Computed values

Pt4Te3SSe4 [Cm] by rVV10 -> volume 23.4 Å³ per atom
LaPd2In [R-3m] by hybrid DFT (HSE06) -> elastic Debye temperature θ_D 224.4 K
zinc blende CdS by B3PW91 -> calculated band-gap energy 2.31 eV [experimental value: band gap 2.4 eV (sphalerite)]
Ni3Cu [I4/mmm] by PBEsol+DMFT -> calculated band-gap energy 0.00 eV
AgCd2AlS4 [I-42m] by AM05 (remark: doubtful) -> directionally averaged hole effective mass (harmonic mean) 0.700 m0
CdZn3Se3Te [Pmm2] by DFT (PBEsol) -> incompressibility 57 GPa
Li2TlBiBr6 [R-3] by DFT (PBEsol) -> elastic tensor component C13 8.50 GPa, elastic tensor component C33 20.86 GPa, elastic tensor component C44 6.36 GPa, Hill-averaged Poisson ratio 0.278, isotropic aggregate V_P 2.311 km/s, polycrystalline shear wave velocity 1.282 km/s
CdZnSSe [Pmm2], -1.2% biaxial strain parallel to (001) by DFT (PBEsol) -> volume 23.2 Å³ per atom